Simulation summary

formula  space group  functional  result
Be4CoLi  F-43m, no. 216  r2SCAN meta-GGA  max. atomic moment 1.41 Bohr magnetons; J_s 0.00 T; abs(P(E_F)) 0.0 %; energy by which FM order is favored over the best competing order 0.0 meV per magnetic atom
GaLaOS2  Pbcm, no. 57  r2SCAN meta-GGA  O p character of the valence band edge 2 %
LaBe2H7  P41212  r2SCAN meta-GGA  magnetization M 0.00 μB/atom
Cs7Mn2Br11  C2/m  r2SCAN+rVV10  V/N 36.2 Å^3/atom
Pt3CaS4  Pm-3n, no. 223  r2SCAN meta-GGA  magnetization M 0.00 μB/atom
KAu3Te2  P-3m1  r2SCAN meta-GGA  V/N 33.0 Å^3/atom
MgCoH3  Pm-3m  GGA-PBE  shear modulus G 62 GPa; tensile modulus 159 GPa
Cr2Ba3S6  R-3m, no. 166  r2SCAN meta-GGA  V/N 25.6 Å^3/atom
Zn4NaSb3  P63/mmc, no. 194  r2SCAN+rVV10  E_form -0.13 eV per atom
Ba3C2Te2  P-3m1, no. 164  r2SCAN meta-GGA  E_form -1.20 eV per atom
orthorhombic lanthanum scandate  Pnma, no. 62  r2SCANh  E_form -3.87 eV per atom
Na2CsBO3  Pmmn, no. 59  HSE06 hybrid DFT  calculated lowest direct bandgap 5.40 eV